DFT results

| Formula | Case | Functional | Remark | Result |
|---|---|---|---|---|
| unmodified rhodium (111) | ordered monolayer of the thiol C12H23F3S (R-SH → RS* + ½ H2, R = 12,12,12-trifluorododecyl), 4.02 molecules/nm², 1 per cell | optB88-vdW on rev-vdW-DF2 geometries | not checked against measurements | reaction energy per molecule (from the uncoated surface and the gas, negative if favourable) -3.42 eV |
| clean (110) facet of RuAl | ordered monolayer of the alkyne C8H6 (R-C≡CH → RCC* + ½ H2, R = phenyl), 3.99 molecules/nm², 2 per cell | rev-vdW-DF2 | not checked against measurements; r2SCAN+rVV10's magnetism here may be an artefact | reaction energy per molecule (from the uncoated surface and the gas, negative if favourable) -2.58 eV; reaction energy per area (from the uncoated surface and the gas, negative if favourable) -10.3 eV/nm²; work function of the uncoated surface 4.94 eV |